- ordered Hf₀.₇₅Ti₀.₂₅N [I4/mmm]: PBEsol magnetic moment per atom 0.0 μ_B/atom
- Li₂CaSnGeTe₄ [Cm]: HSEsol magnetic moment per atom 0.0 μ_B/atom
- AlBPN [R3m]: HSE06 magnetic moment per atom 0.0 μ_B/atom
- RbTlCdSe3 [C2]: r2SCAN+rVV10 magnetic moment per atom 0.0 μ_B/atom